Simulation summary

At the hybrid DFT (HSE06) level, In2Al2NP3 (Pmm2) (+3% uniaxial strain along [010], other dimensions held) shows an average nearest-neighbor distance ⟨d$_{NN}$⟩ of 2.232 angstrom, a minimum first-shell distance around P of 2.371 angstrom and a distance from P to its farthest first-shell neighbor of 2.539 angstrom. According to DFT (r2SCAN), In$_{3}$AlP$_{4}$ (Pmm2, No. 25) (using the In$_{3}$AlAs$_{4}$ cell parameters) has an average nearest-neighbor distance ⟨d$_{NN}$⟩ of 2.545 angstrom and a P-site bond length averaged over the 4 nearest neighbours of 2.598 angstrom.